{"formula": "Ge3Si3N8", "sg": "P-6, No. 174", "case": "antimony on the silicon site (Sb_Si), 1 in every 6 substituted", "xc": "SCAN", "remark": "doubtful: the moment doesn't fit the electron count, so bands are partly filled on this k-mesh", "theoretical widest band gap in the vicinity of the Fermi level [eV]": 1.518, "theoretical occupied-unoccupied gap [eV]": 0.000}
{"formula": "ScAlO3", "sg": "R3c", "xc": "DFT-PBE", "ΔEf [eV per atom]": -3.20}
{"formula": "NiAs", "case": "(11-20) thin film, around 7 angstroms thick, outermost nickel swapped out for cobalt", "xc": "DFT-PBEsol", "DOS near EF (about ±0.2 eV) [states/eV per atom]": 0.627}
{"formula": "MoReS4", "sg": "C2/m, No. 12", "xc": "PBE+D3(BJ)", "DOS near EF (about ±0.4 eV) [states/eV per atom]": 0.409}